crystal, space group, method, average Bader volume of Tb [Å³], average Bader volume of O [Å³], average Bader volume of S [Å³]
terbium oxysulfide, "P-3m1, #164", DFT (r2SCAN), 14.5, 13.9, 26.4